Simulation summary

r²SCAN gives orthorhombic SrAg (Cmcm) a net magnetization of 0.00 Bohr magnetons per atom.
r²SCAN predicts that rhombohedral Ac4GeSe3 (R-3m) has a net magnetization of 0.00 Bohr magnetons per atom.
HSE gives monoclinic TlCu2Se3 (C2/m) a net magnetization of 0.00 Bohr magnetons per atom.
r²SCAN gives orthorhombic Y6Al3O (Cmc2_1) (remark: the magnetic order is undecided) a net magnetization of 0.07 Bohr magnetons per atom.
r2SCAN+rVV10 gives Li2Sn2Se3 (R-3m) a net magnetization of 0.00 Bohr magnetons per atom.
r²SCAN predicts that monoclinic Sc2Br2Cl (C2/m) has a net magnetization of 0.00 Bohr magnetons per atom.
r2SCAN+rVV10 predicts that Na2PtS3 (C2/m) has a net magnetization of 0.00 Bohr magnetons per atom.
r²SCAN gives Gd3Al5O12 garnet (remark: the magnetic order is undecided) a net magnetization of 0.00 Bohr magnetons per atom.